Calculated properties

Calculations on the reaction Si-O + HCl → Si-Cl + H-O of one molecule with one Si-O bond in borosilicate glass with four B to 15 Si (modelled as Si30B8O72) (at one 1.62 Å bond picked for a low transition state, with the attacked Si bonded to 4 O, and the leaving O to 2 Si at an angle of 127° to the bond) with r2SCAN+rVV10 (remark: the glass is a bond-switching model) yield a ΔE_ZPE (free gas + empty glass → pre-reactive complex) of 0.04 eV and a ΔE_ZPE for the reaction (starting from the free gas and the empty glass) of 0.14 eV.
With rev-vdW-DF2, we obtain for O2 adsorbed on Ir(111) precovered with 1.9 (Cp) per nm² (1.61 nm² cell) (remark: an adsorbed state may be short-lived; the layer has a lower arrangement that the search missed) a q_Bader(ads) of -0.79 e, a Δφ on adsorption of 0.15 eV and a wavenumber of the stiffest harmonic adsorbate mode of 646 1/cm.
With r2SCAN+rVV10, we obtain for the etch step CF4(g) → CF3 (on 1 Ru) + F (on 1 Ru), where the CF3 is held only through its F, with no bond from its C to the surface (CF4 breaking its C-F bond) on clean RuO₂(110) (1.18 nm² cell) (remark: not checked against measurements; r2SCAN+rVV10's magnetism here may be an artefact) an initial-state adsorption energy E_ads (negative values indicate binding) of -0.52 eV.
With HSE06 on r2SCAN geometries, we obtain for BP:Si (F-43m, N_Si = 6.7×10²⁰ cm⁻³, 1.56% of P sites) (periodic array of neutral dopants, at the undoped r2SCAN lattice, no spin-orbit coupling) (remark: this method missed its lab check) a calculated doping-induced band gap change between the host-like band edges of -0.102 eV.
With PBEsol on r2SCAN+rVV10 geometries, we obtain for (0001)-oriented wurtzite Al₀.₆₇Sc₀.₃₃N between short-circuited titanium-terminated TiN(111) electrodes (8 cation planes thick, ordered alloy with zigzag chains of the rarer cation, rock-salt TiN strained to fit the film, abrupt single-domain model, with 1/3 N removed and 1/3 O added for each outermost cation at its top interface) (remark: not checked against measurements; the electrode is strained by up to 5.6%) an E_up − E_down per unit area of -0.64 J m-2.
With LAK on r2SCAN geometries, we obtain for an O atom (bonded to 3 Ga; 3.15 Å from the defect) at interstitial H (charge +1; as a hydroxyl; nearest metals Ga at 2.4 Å, In at 2.6 Å, Ga at 2.7 Å, Ga at 2.9 Å and Ga at 3.0 Å) in a-In-Ga-O (cation ratio In:Ga = 1:5) (remark: such values missed their lab check; a learned potential made the glass) an oxygen-17 quadrupolar coupling C_Q of 6.39 MHz.
With r²SCAN, we obtain for V impurity at the Σ5 (210)[001] symmetric tilt grain boundary in face-centered cubic Cu (one solute atom per 0.86 nm²) (remark: only its sign was checked against measurements) an effect of solute on work of separation, per solute atom, Rice-Wang (positive = cohesion-enhancing, negative = embrittling), ground-state solute site on either fracture surface of 0.07 eV and a solute-induced change in work of separation, with the solute at its most stable site on either fracture surface of 0.01 J m-2.
Calculations on the transition state in the aqueous oxidation of the Si-Si bond of SiH(SiH3)2-SiH3 (a cluster model of silicon) by H2O2 with H3O⁺ (3 further explicit waters, etchant at 1 mol/L, its parts already together, one-step oxidation; at this point: 2 Si-O bonds form, Si-Si breaks, O-O breaks and 3 H transfers) with ωB97M-V/SMD//B3LYP-D4 yield a Wiberg bond index of the Si–Si bond to the leaving group of 0.83, an IAO atomic charge at the Si centre of -0.01 e, an IAO atomic charge on the departing Si atom of 0.57 e and a forming-bond Si–O Wiberg index of 0.11.
Calculations on AlAs:Ge (F-43m, N_Ge = 3.4×10²⁰ cm⁻³, 1.56% of Al sites) (periodic array of neutral dopants, at the undoped r2SCAN lattice, no spin-orbit coupling) with TASK on r2SCAN geometries (remark: not checked against measurements) yield a calculated mean energy of the minority-spin Ge s level in the gap (above the valence band edge) of 2.39 eV, a calculated bottom of the minority-spin Ge s level in the gap (above the valence band edge) of 2.15 eV, a calculated top of the minority-spin Ge s level in the gap (above the valence band edge) of 2.46 eV, a filling of the minority-spin Ge s level in the gap of 2 % and a share on Ge of the minority-spin Ge s level in the gap of 32 %.
Calculations on CH₃Br on a C54 TiSi₂(131) surface terminated by both Si and Ti atoms (indexed with a < b < c) with rev-vdW-DF2 yield a shortest Br–Ti bond length between adsorbate and surface of 2.65 Å, a C–H bond length in the adsorbate of 1.09 Å and a C–Br bond length in the adsorbate of 1.99 Å.
With rev-vdW-DF2, we obtain for Al(CH₃)₃(a) + WO₂Cl₂(a) → Al(CH₃)₃Cl(a) + WO₂Cl(a) on a W(110) surface (remark: this method missed its lab check; a pose with a barely broken bond is lower; close to its periodic image, so may depend on the cell's size; only an estimate, as no saddle converged; further bonds break past the saddle) an activation barrier from reactants adsorbed at infinite separation of 1.74 eV.
Calculations on a Cl atom (bonded to Mo, and to Pd of the surface; one of 2 alike) of intact adsorbed MoO2Cl2 on bare Pd(111) (coverage 0.95 per nm²) with RPBE ΔSCF on r2SCAN+rVV10 geometries (remark: not checked against measurements; at best metastable, as a reacted form is lower) yield a Cl 2p3/2 binding energy shift relative to Cl bonded to Mo in gas-phase MoO₂Cl₂ (work function of the adsorbate-free surface added) of -3.12 eV.